Simulation summary

O at the Σ3 (112)[1-10] symmetric tilt grain boundary in fcc Rh, 1.41 solute atoms per nm² | RPBE (remark: the same calculation in r2SCAN missed its lab check) | segregation energy from its most stable site in bulk Rh (negative if bound) (most stable site) -0.90 eV